We ran DFT (r2SCAN) on monoclinic Ag₈Al₃ (C2/m) and found that its electrons per atom (filled shells, Ag 4d) is 9.8, its band centre from the Fermi level (filled shells, Ag 4d) is -5.37 eV, its electrons per atom (filled shells, Al 3p) is 2.6 and its band centre from the Fermi level (filled shells, Al 3p) is -3.59 eV.